First-principles data

Within RPBE on rescaled r²SCAN geometries, a suspended (110)-oriented film, 3.11 nm in thickness, of CuAl2 (I4/mcm) (29 atomic planes, both surfaces truncated at the Al plane 1.35 Å above the next Al plane, ordered array of 4.9 H adatoms per nm² on the upper surface, current in the [1-1-1] direction at 300 K) (remark: not checked against measurements) is found to have a Sharvin conductance per unit width with EF shifted by -0.2 eV of 28.3 G₀/nm, a Sharvin conductance per unit width with EF shifted by -0.1 eV of 29.1 G₀/nm, a Sharvin conductance per unit width with EF shifted by +0.1 eV of 26.8 G₀/nm and a Sharvin conductance per unit width with EF shifted by +0.2 eV of 26.5 G₀/nm.

A suspended (110)-oriented film, 2.96 nm in thickness, of Rh (Fm-3m) (number of atomic layers: 22, T: 300 K, transport axis: [1-10]) was studied in r²SCAN (remark: not checked against measurements; magnetic here, unlike the bulk, perhaps spuriously; functionals differ widely on its moments), where its Sharvin conductance per unit width with EF shifted by -0.2 eV equals 67.1 G₀/nm, its Sharvin conductance per unit width with EF shifted by -0.1 eV equals 68.4 G₀/nm, its Sharvin conductance per unit width with EF shifted by +0.1 eV equals 68.1 G₀/nm and its Sharvin conductance per unit width with EF shifted by +0.2 eV equals 67.9 G₀/nm.

A suspended (112)-oriented film, 0.68 nm in thickness, of NbAs (I4_1md) (6-atomic-layer slab with inequivalent surfaces, ordered N overlayer adsorbed on the Nb-terminated top at a coverage of 3.2 atoms nm⁻², current in the [1-10] direction at 300 K) was studied in PBEsol + non-self-consistent spin-orbit coupling on rescaled r²SCAN geometries (remark: not checked against measurements; functionals differ widely on its moments), where its Sharvin conductance per unit width equals 1.77 G₀/nm, its ballistic Landauer conductance per cross-sectional area G/A equals 0.203 ×10¹⁵ S/m², its ballistic G/A as a fraction of the bulk value equals 3.89 and its conductivity ratio σ/σ_bulk assuming equal, constant relaxation times equals 1.10.

A suspended (100)-oriented film, 1.42 nm in thickness, of Mo3Al (Pm-3n) (thickness: 11 atomic layers, termination: Al/Mo on each face, T = 300 K, J ∥ more conductive in-plane <100> axis) was studied in RPBE on rescaled r²SCAN geometries (remark: not checked against measurements), where its Sharvin conductance per unit width equals 9.63 G₀/nm, its ballistic Landauer conductance per cross-sectional area G/A equals 0.520 ×10¹⁵ S/m², its ballistic G/A as a fraction of the bulk value equals 0.923 and its conductivity ratio σ/σ_bulk assuming equal, constant relaxation times equals 0.723.

A suspended (110)-oriented film, 0.62 nm in thickness, of CoSi (P2_13) (12 atomic layers, Si-terminated on both faces and cut 0.58 Å above the next Co/Si layer, ordered H adlayer of 3.7 atoms/nm² on the top face, 300 K, current along [1-10]) was studied in RPBE on rescaled r²SCAN geometries (remark: not checked against measurements; functionals differ widely on its moments), where its Sharvin conductance per unit width with EF shifted by -0.2 eV equals 2.38 G₀/nm, its Sharvin conductance per unit width with EF shifted by -0.1 eV equals 2.30 G₀/nm, its Sharvin conductance per unit width with EF shifted by +0.1 eV equals 2.67 G₀/nm and its Sharvin conductance per unit width with EF shifted by +0.2 eV equals 2.77 G₀/nm.

Within RPBE on rescaled r²SCAN geometries, a free-standing 0.94 nm thick (112) film of Al3Hf (I4/mmm) (D022 structure, 4 atomic layers, 300 K, current along [11-1]) (remark: not checked against measurements) is found to have a Sharvin conductance per unit width of 4.98 G₀/nm, a ballistic Landauer conductance per cross-sectional area G/A of 0.406 ×10¹⁵ S/m², a ballistic G/A as a fraction of the bulk value of 0.856 and a conductivity ratio σ/σ_bulk assuming equal, constant relaxation times of 0.496.

A suspended (10-10)-oriented film, 1.27 nm in thickness, of Ti (P6_3/mmc) (10 atomic layers, both surfaces Ti-terminated and cleaved 0.85 Å above the next layer, T = 300 K, transport along [0001]) was studied in PBEsol on rescaled r²SCAN geometries (remark: not checked against measurements; functionals differ widely on its moments), where its Sharvin conductance per unit width with EF shifted by -0.2 eV equals 6.63 G₀/nm, its Sharvin conductance per unit width with EF shifted by -0.1 eV equals 7.55 G₀/nm, its Sharvin conductance per unit width with EF shifted by +0.1 eV equals 10.7 G₀/nm and its Sharvin conductance per unit width with EF shifted by +0.2 eV equals 12.2 G₀/nm.

A suspended (001)-oriented film, 1.11 nm in thickness, of NiSi (Pnma) (16-atomic-layer slab, both surfaces Si-terminated, unrelaxed spacing of 0.59 Å to the subsurface Ni layer, ordered O adlayer (5.9 atoms/nm²) on the top surface, T = 300 K, transport along [010]) was studied in r²SCAN (remark: not checked against measurements), where its Sharvin conductance per unit width equals 5.72 G₀/nm, its ballistic Landauer conductance per cross-sectional area G/A equals 0.398 ×10¹⁵ S/m², its ballistic G/A as a fraction of the bulk value equals 0.702, its conductivity ratio σ/σ_bulk assuming equal, constant relaxation times equals 0.603 and its ballistic conductance ratio G/G_clean (same crystallographic direction) equals 0.761.

Within r²SCAN, a suspended (110)-oriented film, 0.64 nm in thickness, of AuAl2 (Fm-3m) (number of atomic layers: 3, T: 300 K, transport axis: [1-10]) (remark: not checked against measurements) is found to have a Sharvin conductance per unit width with EF shifted by -0.2 eV of 6.08 G₀/nm, a Sharvin conductance per unit width with EF shifted by -0.1 eV of 5.93 G₀/nm, a Sharvin conductance per unit width with EF shifted by +0.1 eV of 6.29 G₀/nm and a Sharvin conductance per unit width with EF shifted by +0.2 eV of 6.65 G₀/nm.

A suspended (111)-oriented film, 0.68 nm in thickness, of ScAl (Pm-3m) (7 atomic layers, Al-terminated on both sides, T = 300 K, transport along [10-1]) was studied in PBEsol on rescaled r²SCAN geometries (remark: not checked against measurements), where its Sharvin conductance per unit width equals 3.51 G₀/nm, its ballistic Landauer conductance per cross-sectional area G/A equals 0.402 ×10¹⁵ S/m², its ballistic G/A as a fraction of the bulk value equals 1.05 and its conductivity ratio σ/σ_bulk assuming equal, constant relaxation times equals 0.776.

Within PBEsol on rescaled r²SCAN geometries, a free-standing 0.75 nm thick (100) film of OsAl (Pm-3m) (5 atomic layers, both faces Al-terminated, 300 K, current along [010]) (remark: not checked against measurements) is found to have a Sharvin conductance per unit width with EF shifted by -0.2 eV of 7.55 G₀/nm, a Sharvin conductance per unit width with EF shifted by -0.1 eV of 6.28 G₀/nm, a Sharvin conductance per unit width with EF shifted by +0.1 eV of 5.16 G₀/nm and a Sharvin conductance per unit width with EF shifted by +0.2 eV of 4.57 G₀/nm.

Within PBEsol on rescaled r²SCAN geometries, a suspended (001)-oriented film, 1.89 nm in thickness, of Pt2Si (I4/mmm) (13 atomic layers, Si-terminated on both sides, T = 300 K, transport along [010]) (remark: not checked against measurements) is found to have a Sharvin conductance per unit width with EF shifted by -0.2 eV of 10.3 G₀/nm, a Sharvin conductance per unit width with EF shifted by -0.1 eV of 10.0 G₀/nm, a Sharvin conductance per unit width with EF shifted by +0.1 eV of 10.1 G₀/nm and a Sharvin conductance per unit width with EF shifted by +0.2 eV of 9.82 G₀/nm.